With r2SCAN+U+rVV10, we obtain for MnIrBr6 (space group P-31m, No. 162) a nearest neighbours (Ir–Br) of 2.49 Å and a nearest neighbours (Mn–Br) of 2.62 Å.

With DFT (r2SCAN), we obtain for copper(I) perrhenate (CuReO4) (space group I4_1cd, No. 110) a hole mass (in the ab plane) of 11 m_e and a hole mass (along c) of 26 m_e.